LDA run on CdSn2Te2Se (C2) finished: density of states within about 0.4 eV of the Fermi level = 0.211 states/eV per atom
r²SCAN run on MnCdZnO3 (#164), at the lattice parameters of MgCdZnO3 finished: density of states within about 0.4 eV of the Fermi level = 0.223 states/eV per atom, spin polarisation near the Fermi level = 97.96 %, largest spin moment on one atom = 4.360 μB
LDA run on ZrTa2Rh9 (#164) finished: density of states within about 0.4 eV of the Fermi level = 0.709 states/eV per atom
r2SCAN-L run on Cu3AsSe4 (#215) finished: density of states within about 0.4 eV of the Fermi level = 0.513 states/eV per atom